1. Pt₂HfSc₃ [#26]: r2SCAN total DOS at the Fermi energy calculated with SOC 0.83 per eV per atom, cohesive energy E_c including the spin-orbit interaction 5.71 eV/atom